DFT results

Q: What does r2SCAN meta-GGA give for the Ca$_{Hf}$–H$_{i}$ pair in monoclinic HfO$_{2}$ (net spin moment: 1 μB for charge -2, 0 μB for charge -3, metastable defect configuration for charge -2) (remark: one charge is never the lowest (negative U); the pair isn't bound at some charges; the host also self-traps holes; such barriers missed their lab check, and real ones can be far lower)?
A: The nonradiative hole capture barrier in the Marcus approximation, charge state -3 before capture is 0.03 eV.